Computed values

Formula	Case	Functional	WBI(Sn–O_leaving)	Charge of the central Sn in Knizia's intrinsic atomic orbital scheme [e]	q_IAO(leaving O) [e]
the intermediate in the aqueous cleavage of the Sn-O bond of SnF3-OSn(OH)3 (a cluster model of SnO2) by HF with H3O⁺	3 further explicit waters, etchant at 1 mol/L, its parts already together, a path on which the metal first binds the new group; at this point: with the bond whole and a new group other than water on the metal	ωB97M-V/SMD//B3LYP-D4	0.42	2.13	-0.84